Calculated properties

insertion GeCl<sub>4</sub>(g) + SiF<sub>2</sub>(g) → GeCl<sub>3</sub>SiClF<sub>2</sub>(g)
functional: transition-state theory with Eckart tunneling on PBE0-D3(BJ)//ωB97X-D3(BJ)
remark: the same calculation in ωB97M-V missed its lab check on rates; may be far slower at low pressure
log10 of the rate constant in cm³ molecule⁻¹ s⁻¹ (100 °C, high-pressure limit): -19.1
log10 of the rate constant in cm³ molecule⁻¹ s⁻¹ (200 °C, high-pressure limit): -18.1
log10 of the rate constant in cm³ molecule⁻¹ s⁻¹ (300 °C, high-pressure limit): -17.4
log10 of the rate constant in cm³ molecule⁻¹ s⁻¹ (400 °C, high-pressure limit): -16.9

the gas-phase reaction RuCp2 + SiF(OSiH3)3 → RuCpF + Si(OSiH3)3(cyclo[CHCHCHCHCH]), second reactant: a molecular model of a fluoride; surface modeled: silica
functional: transition-state theory with Eckart tunneling on ωB97M-V//ωB97X-D3(BJ)
remark: not checked against measurements; in ωB97M-V at 300 °C it's limited by the products' separation, so only an upper bound
log10 of the rate constant in cm³ molecule⁻¹ s⁻¹ (100 °C, high-pressure limit): -59.4
log10 of the rate constant in cm³ molecule⁻¹ s⁻¹ (200 °C, high-pressure limit): -48.3
log10 of the rate constant in cm³ molecule⁻¹ s⁻¹ (300 °C, high-pressure limit): -41.1
log10 of the rate constant in cm³ molecule⁻¹ s⁻¹ (400 °C, high-pressure limit): -36.1

bimolecular gas-phase exchange Rh(CH<sub>2</sub>CHCH<sub>2</sub>)(CO)<sub>2</sub> + SiH<sub>2</sub>Cl<sub>2</sub> → RhCl(CO)<sub>2</sub> + SiH<sub>2</sub>ClCH<sub>2</sub>CHCH<sub>2</sub>
functional: transition-state theory with Eckart tunneling on PW6B95-D3(BJ)//ωB97X-D3(BJ)
remark: not checked against measurements
log10 of the rate constant in cm³ molecule⁻¹ s⁻¹ (100 °C, high-pressure limit): -28.9
log10 of the rate constant in cm³ molecule⁻¹ s⁻¹ (200 °C, high-pressure limit): -26.1
log10 of the rate constant in cm³ molecule⁻¹ s⁻¹ (300 °C, high-pressure limit): -24.2
log10 of the rate constant in cm³ molecule⁻¹ s⁻¹ (400 °C, high-pressure limit): -22.9

gas-phase reaction Si(CH3)3(N(CH3)2) + Si(NH2)4 → Si(CH3)3(NH2) + Si(NH2)3(N(CH3)2), second reactant: a molecular model of an amino group; surface modeled: silicon nitride
functional: transition-state theory with Eckart tunneling on ωB97M-V//ωB97X-D3(BJ)
remark: not checked against measurements
log10 of the rate constant in cm³ molecule⁻¹ s⁻¹ (100 °C, high-pressure limit): -32.9
log10 of the rate constant in cm³ molecule⁻¹ s⁻¹ (200 °C, high-pressure limit): -29.6
log10 of the rate constant in cm³ molecule⁻¹ s⁻¹ (300 °C, high-pressure limit): -27.4
log10 of the rate constant in cm³ molecule⁻¹ s⁻¹ (400 °C, high-pressure limit): -25.9

gas-phase abstraction reaction of Cl atoms with Ga(CH<sub>3</sub>)<sub>3</sub> to give Ga(CH<sub>2</sub>)(CH<sub>3</sub>)<sub>2</sub> and HCl
functional: transition-state theory with Eckart tunneling on CCSD(T)//ωB97X-D3(BJ)
remark: this method's rates of abstraction were about tenfold off measurements; overstated, as the saddle lies below the reactants; the pair may be trapped as a complex; its basis overbinds saddles with such heavy atoms, so the barrier is probably too low
log10 of the rate constant in cm³ molecule⁻¹ s⁻¹ (100 °C, high-pressure limit): -9.8
log10 of the rate constant in cm³ molecule⁻¹ s⁻¹ (200 °C, high-pressure limit): -10.1
log10 of the rate constant in cm³ molecule⁻¹ s⁻¹ (300 °C, high-pressure limit): -10.3
log10 of the rate constant in cm³ molecule⁻¹ s⁻¹ (400 °C, high-pressure limit): -10.5

the gas-phase reaction WF6 + SiH3NHSiH3 → W(N(SiH3)2)F5 + HF, second reactant: a molecular model of an imide bridge; surface modeled: silicon nitride
functional: transition-state theory with Eckart tunneling on ωB97M-V//ωB97X-D3(BJ)
remark: not checked against measurements
log10 of the rate constant in cm³ molecule⁻¹ s⁻¹ (100 °C, high-pressure limit): -31.0
log10 of the rate constant in cm³ molecule⁻¹ s⁻¹ (200 °C, high-pressure limit): -27.7
log10 of the rate constant in cm³ molecule⁻¹ s⁻¹ (300 °C, high-pressure limit): -25.5
log10 of the rate constant in cm³ molecule⁻¹ s⁻¹ (400 °C, high-pressure limit): -24.0

the gas-phase protolysis GeH4 + HCOOH → GeH3OCHO + H2
functional: transition-state theory with Eckart tunneling on PBE0-D3(BJ)//ωB97X-D3(BJ)
remark: the same calculation in ωB97M-V missed its lab check on rates
log10 of the rate constant in cm³ molecule⁻¹ s⁻¹ (100 °C, high-pressure limit): -33.0
log10 of the rate constant in cm³ molecule⁻¹ s⁻¹ (200 °C, high-pressure limit): -28.7
log10 of the rate constant in cm³ molecule⁻¹ s⁻¹ (300 °C, high-pressure limit): -25.9
log10 of the rate constant in cm³ molecule⁻¹ s⁻¹ (400 °C, high-pressure limit): -23.9

homogeneous gas-phase protolytic reaction between BBr<sub>3</sub> and HI producing BBr<sub>2</sub>I and HBr
functional: transition-state theory with Eckart tunneling on r²SCAN-D4//ωB97X-D3(BJ)
remark: the same calculation in ωB97M-V missed its lab check on rates
log10 of the rate constant in cm³ molecule⁻¹ s⁻¹ (100 °C, high-pressure limit): -23.5
log10 of the rate constant in cm³ molecule⁻¹ s⁻¹ (200 °C, high-pressure limit): -21.3
log10 of the rate constant in cm³ molecule⁻¹ s⁻¹ (300 °C, high-pressure limit): -19.8
log10 of the rate constant in cm³ molecule⁻¹ s⁻¹ (400 °C, high-pressure limit): -18.7

homogeneous gas-phase protolytic reaction between RhCl(CO)<sub>2</sub> and H<sub>2</sub>O<sub>2</sub> producing Rh(OOH)(CO)<sub>2</sub> and HCl
functional: transition-state theory with Eckart tunneling on CCSD(T)//ωB97X-D3(BJ)
remark: the same calculation in ωB97M-V missed its lab check on rates; its basis overbinds saddles with such heavy atoms, so the barrier is probably too low
log10 of the rate constant in cm³ molecule⁻¹ s⁻¹ (100 °C, high-pressure limit): -16.5
log10 of the rate constant in cm³ molecule⁻¹ s⁻¹ (200 °C, high-pressure limit): -16.1
log10 of the rate constant in cm³ molecule⁻¹ s⁻¹ (300 °C, high-pressure limit): -15.8
log10 of the rate constant in cm³ molecule⁻¹ s⁻¹ (400 °C, high-pressure limit): -15.5

the gas-phase ligand exchange WF6 + AlH3 → WHF5 + AlH2F
functional: transition-state theory with Eckart tunneling on PBE0-D3(BJ)//ωB97X-D3(BJ)
remark: not checked against measurements; overstated, as the saddle lies below the reactants; the pair may be trapped as a complex
log10 of the rate constant in cm³ molecule⁻¹ s⁻¹ (100 °C, high-pressure limit): -13.0
log10 of the rate constant in cm³ molecule⁻¹ s⁻¹ (200 °C, high-pressure limit): -12.9
log10 of the rate constant in cm³ molecule⁻¹ s⁻¹ (300 °C, high-pressure limit): -12.7
log10 of the rate constant in cm³ molecule⁻¹ s⁻¹ (400 °C, high-pressure limit): -12.6

the gas-phase reaction HfCpCl3 + Si(OCH3)(OSiH3)3 → Hf(OSi(OSiH3)3)Cl3 + cyclo[CH(CH3)CHCHCHCH], second reactant: a molecular model of a methoxy group; surface modeled: silica
functional: transition-state theory with Eckart tunneling on PBE0-D3(BJ)//ωB97X-D3(BJ)
remark: not checked against measurements; another of the model's groups binds in the highest saddle, which may lie too low
log10 of the rate constant in cm³ molecule⁻¹ s⁻¹ (100 °C, high-pressure limit): -52.0
log10 of the rate constant in cm³ molecule⁻¹ s⁻¹ (200 °C, high-pressure limit): -44.8
log10 of the rate constant in cm³ molecule⁻¹ s⁻¹ (300 °C, high-pressure limit): -40.0
log10 of the rate constant in cm³ molecule⁻¹ s⁻¹ (400 °C, high-pressure limit): -36.6

the gas-phase protolysis SiH3N(CH3)2 + HCl → SiH3Cl + HN(CH3)2
functional: transition-state theory with Eckart tunneling on PBE0-D3(BJ)//ωB97X-D3(BJ)
remark: the same calculation in ωB97M-V missed its lab check on rates; overstated, as the saddle lies below the reactants
log10 of the rate constant in cm³ molecule⁻¹ s⁻¹ (100 °C, high-pressure limit): -10.2
log10 of the rate constant in cm³ molecule⁻¹ s⁻¹ (200 °C, high-pressure limit): -10.9
log10 of the rate constant in cm³ molecule⁻¹ s⁻¹ (300 °C, high-pressure limit): -11.4
log10 of the rate constant in cm³ molecule⁻¹ s⁻¹ (400 °C, high-pressure limit): -11.7